DFT results

orthorhombic ordered Cs0.5Rb0.5SrBr3 (#71) | r2SCAN meta-GGA | ΔHf: -2.27 eV per atom
cubic ZrRh3B (#221) | r2SCAN meta-GGA | volume per atom: 13.9 Å3/atom